Computed values

| compound | space group | system | method | remark | result |
|---|---|---|---|---|---|
| SrNi₂As₂ | Fmmm, no. 69 | - | PBE | - | V/N 18.3 Å3/atom |
| fcc titanium(001) slab | - | 12.3 Å film | r2SCAN | - | N(E) within ~0.2 eV of E_F 2.017 states/eV per atom |
| SiSn | R-3m | (0001) surface, 20.6 Å film, hydrogen-capped | revTPSS | - | calculated bandgap 0.60 eV |
| InGaS₃ | R3c, no. 161 | - | PBEsol | - | C44 19.57 GPa; polycrystalline Poisson's ratio ν (Hill average) 0.358; longitudinal wave velocity of the polycrystalline aggregate 5.125 km/s; transverse sound velocity v_t of the polycrystalline aggregate 2.408 km/s; Debye temperature from elastic constants 297.8 K |
| LaCu₂Ge₂ | I4/mmm, no. 139 | neutral La antisite on the Cu site, 25-atom cell, from the pure elements | r2SCAN | - | defect formation energy 2.54 eV |
| BaAlSi | P6̄m2, no. 187 | Sr-on-Ba substitution, 1 in 8 | revTPSS | doubtful: it includes the strain energy of another functional's geometry | energy of substitution 0.05 eV |
| 2H-CdI2 | P-3m1 | sheet, 3 layers | PBE+D3(BJ) | - | electron affinity (EA) 3.91 eV |
| PbSe | - | (001) film, about 9 Å thick, with Ge for the outermost Pb | SCAN | - | ionization potential (IP) 5.36 eV |
| Al₂Ga₂PAs₂Sb | P2, no. 3 | - | PET-OMat-S (machine-learned potential) | - | longitudinal wave velocity of the polycrystalline aggregate 5.125 km/s; transverse sound velocity v_t of the polycrystalline aggregate 2.972 km/s; Debye temperature from elastic constants 338.3 K |
| Zr₃ScInGa | P3m1, no. 156 | - | PBEsol | doubtful: it includes the strain energy of another functional's geometry | alloy formation enthalpy from the P6̄m2 parent compounds Sc₄InGa and Zr₄InGa 35.19 meV atom⁻¹ |
| ZnSnBi₂ | R3m, no. 160 | - | PBE | - | lattice parameter a 4.684 Å; unit cell dimension c 22.63 Å; theoretical density 6.974 g/cm^3; mean NN distance 2.830 Å; minimum atomic pair distance r_min 2.729 Å |
| W₃Ge₂Si₄ | C2/m, no. 12 | - | PET-MAD-S 1.6 (machine-learned potential) | - | softest optical mode frequency at q = 0 (negative if unstable) 134.4 cm-1 |